Calculated properties

We ran r²SCAN+rVV10 on Am4OBr6 [P63mc] and found that its distance to the convex hull is 0.0 meV per atom, its cohesive energy (E_coh) is 4.28 eV atom⁻¹, its density ρ is 8.03 g/cm3 and its formation energy with SOC is -2.181 eV atom⁻¹.